formula, system, method, remark, result
amorphous In-Ga-Zn oxide (In:Ga:Zn = 1:1:2), "Zn atom (bonded to 5 O at 1.93 to 2.15 Å), defect-free, quenched sample 6", HSE06 on r²SCAN geometries, such values missed their lab check; a learned potential made the glass, quadrupole coupling C_Q of ⁶⁷Zn -10.7 MHz
"Cu₂O(100) with a bridging OH density of 5.6 nm⁻², as a model of the native oxide on Cu", "reaction MoOCl4 → MoOCl3* + Cl*, 1.43 nm² cell", rev-vdW-DF2//r²SCAN+rVV10, r2SCAN+rVV10 missed its lab check on barriers; a spin crossing wasn't calculated; an electron probably moves on adsorption, activation barrier (from the adsorbed state) 0.54 eV